Calculated properties

Compound  Space group  Theory  Remark  Heat of formation [eV atom⁻¹]
MnAuF6  R-3  TM  doubtful: it includes the strain energy of another functional's geometry  -1.78
Ti2MoC2  P-6m2  DFT-r2SCAN  -  -0.61
Bi2Sn3As6  R3m  DFT-PBEsol  -  -0.04
Au2ZnSiSeTe3  P1  PET-MAD-S 1.6 (machine-learned potential)  -  -0.13
Ni2TaAl  P4/mmm  mBEEF  -  -0.50
MnRhAu  P4/nmm  DFT-r2SCAN  -  -0.23
Ag2Te2Se  C2/m  DFT-HSE06  doubtful: it includes the strain energy of another functional's geometry  0.02
InGaB2As4  Cm  DFT-PBEsol  -  0.05
CuCrTe2  Cm  DFT-PBEsol  not the ground state; doubtful: it includes the strain energy of another functional's geometry  0.04
Y2TeS  R-3m  DFT-HSE06  -  -1.89
Ag2Zn3Al3  R32  vdW-DF-cx  -  -0.02
Cu2AlGaSSe3  P1  DFT-r2SCAN  -  -0.71